CdZn2Se2Te (space group P3m1) by hybrid DFT (HSE06) -> calculated band gap 0.76 eV
Mg₂LaSmCu₄ (space group P6̄m2), [0001] axis strained uniaxially by +0.5% by hybrid DFT (HSE06) -> calculated band gap 0.00 eV
CuAg (space group P2₁/m) by hybrid DFT (HSE06) -> calculated band gap 0.00 eV
tetragonal barium metatitanate (space group P4mm), [110] axis strained uniaxially by +2.4% by DFT (PBEsol) -> calculated band gap 1.78 eV [experimental value: unstrained BaTiO3 (perovskite, P4mm): band gap = 3.3 eV (approximate)]